{"formula": "O vacancy with added Cl near the interface of SiO2 on Si0.75Ge0.25(001) strained to Si", "case": "Si0.75Ge0.25 side of interface 1, d = 0.3 Å", "xc": "DFT (r2SCAN)", "remark": "one site in one model; the same calculation in HSE06 missed its lab check", "thermodynamic charge-state transition energy (+1/-1) from the valence band top of Si0.75Ge0.25 [eV]": 0.56}